First-principles data

1. otherwise H-covered AlN(0001), reaction N2H4(g) + C2H5* → N2H3* + C2H6(g) (exchange with a surface group; the molecule's H atom bonds to the surface group's C atom, and the rest of the molecule stays on the surface) at a surface Al atom, H on three top atoms in four, a neighbouring Al bears H, 1.00 nm² cell: r2SCAN+rVV10 (remark: the surface rearranged as it relaxed) TS bond length of the new H-C bond 1.50 Å, saddle-point distance R(N···H) of the bond broken in the reaction 1.19 Å, saddle-point distance R(Al···C) of the bond broken in the reaction 2.72 Å, lower limit on ν_i of the TS imaginary mode 1188 cm⁻¹
2. c-silicon, indium on a lattice site next to sulfur on a lattice site (In_Si–S_Si), lowest-energy configuration for each charge state: HSE06 P_min (q = +1, E_F at VBM), lowest principal value of the elastic dipole tensor P_ij (P > 0 for expansion) 6.0 eV, middle principal elastic dipole moment at charge +1, Fermi level at VBM (sign convention: positive expands the crystal) 6.6 eV, elastic dipole tensor, max. principal value (q = +1, E_F at VBM, > 0 for expansion) 6.6 eV
3. cluster of 4 Fe atoms on Cu(100), lowest-energy non-flat-lying structure: r2SCAN+rVV10 min. d(Fe–Fe), intracluster 2.32 Å, distance to the nearest surface Cu atom 2.41 Å, cluster charge by Bader (QTAIM) partitioning 0.69 e, Σm_Hirshfeld over the cluster atoms (spin only) 12.5 μB, metal–support adhesion energy of the whole cluster, with the free cluster held in its adsorbed shape (positive if bound) 7.23 eV
4. amorphous indium-gallium oxide (2:1 In:Ga), O atom (bonded to 2 In and 2 Ga; 2.66 Å from the defect) at an O vacancy holding one H (charge +1; as H on metal; the missing O was bonded to 2 In and 1 Ga; nearest metals Ga at 1.9 Å, In at 2.3 Å, In at 2.6 Å, In at 3.2 Å and In at 3.4 Å): r2SCAN (remark: not checked against measurements; a learned potential made the glass; without the cell's charged background, about 0.2 eV higher per unit of positive charge; with the core hole its sign may differ) O 1s BE shift (initial state only) vs. mean O BE of the defect-free film 0.71 eV, initial-state chemical shift of the O 1s XPS binding energy from the same atom's defect-free value 0.19 eV
5. amorphous ZrF4 (a-ZrF4), ligand transfer F* + AlCl(CH3)2 → Cl* + AlF(CH3)2, which hands Cl to a top Zr atom (originally bonded to 6 F), surface unit cell of 1.39 nm²: HSE06-D3(BJ)//r2SCAN+rVV10 (remark: r2SCAN+rVV10 missed its lab check on barriers; a higher saddle may lie on the way; a lower path may exist; a more strongly bound state lies off this path; one site of one small amorphous model) overall energy barrier, desorption included (largest energy rise from any state to any later state) 1.57 eV
6. amorphous indium-gallium oxide (1:2 In:Ga), O atom (neighbours Ga at 1.85 Å (which has 4 O), Ga at 1.87 Å (4 O), In at 2.21 Å (5 O); 3.74 Å from the defect) at an O vacancy holding one H (charge +1; as H on metal; the missing O was bonded to 1 In and 2 Ga; nearest metals Ga at 1.8 Å, Ga at 1.9 Å, In at 2.1 Å, Ga at 3.0 Å and Ga at 3.3 Å): r2SCAN (remark: such values missed their lab check; a learned potential made the glass) nuclear quadrupole coupling constant C_Q of ¹⁷O 4.85 MHz, asymmetry η_Q of the quadrupole coupling tensor 0.51
7. the transition state of the gas-phase ligand exchange BCl(CH3)2 + Al(CH3)3 → B(CH3)3 + Al(CH3)2Cl, singlet path: ωB97X-D3(BJ) abs(ν_imag) 199 cm⁻¹, overall charge on the first reactant's atoms by Hirshfeld (stockholder) partitioning 0.13 e
8. pristine Al(111), C atom (in C2H5; bonded to 3 H and C) of reacted GaEt3 (split into C4H10Ga (on Al) and C2H5 (on Al)), surface concentration Γ = 0.91 nm⁻²: RPBE ΔSCF on r2SCAN+rVV10 geometries (remark: not checked against measurements; other products may be lower) C 1s core-level shift vs. C bonded to 3 H and C in gaseous TEGa (adsorbate-free surface work function added) -1.85 eV
9. alpha-aluminum oxide (space group R-3c), rhodium at an interstitial site (Rh_i), charge +2, spin 1/2, about Ci symmetry, nucleus: Al with 6 O at 1.81 to 2.08 Å, 2.86 Å from the atom with the most spin, mean of 2 alike: r2SCAN on HSE06 geometries ²⁷Al quadrupolar coupling constant -2.37 MHz, site spin magnetisation (Voronoi-cell integration) -0.002 electrons
10. the aqueous cleavage of the Si-Ge bond of SiF3-Ge(GeH3)3 (a cluster model of SiGe) by OH⁻, 3 further explicit waters, etchant at 1 mol/L, associative path: ωB97M-V/C-PCM//B3LYP-D4 (remark: this method missed its lab check; no saddle was found, so a constrained structure stands in for it) relative Gibbs energy of TS1 (Si-O bond forming and H transfer, 25 °C, separated reactants taken as zero) 45.7 kJ mol⁻¹
11. RhCl3···CH3SH precursor complex on the gas-phase protolysis pathway to Rh(CH3S)Cl2 + HCl, 2S+1 = 1: ωB97X-D3(BJ) overall charge on the first reactant's atoms by Hirshfeld (stockholder) partitioning -0.41 e
12. gaseous AsH2Ph, name: phenylarsine: binary-encounter-Bethe (BEB) theory on G0W0 levels//ωB97X-D3(BJ) (remark: not checked against measurements) total electron impact ionisation cross-section at 10 eV 0.281 Å², total electron impact ionisation cross-section at 12 eV 1.39 Å², total electron impact ionisation cross-section at 15 eV 3.78 Å², total electron impact ionisation cross-section at 20 eV 8.03 Å², total electron impact ionisation cross-section at 30 eV 14.0 Å², total electron impact ionisation cross-section at 50 eV 18.3 Å²